Simulation summary

## Cd4PbSe5 in I-4, no. 82
LDA results
remark: doubtful
hole effective mass mh* harmonically averaged over directions: 0.853 m_0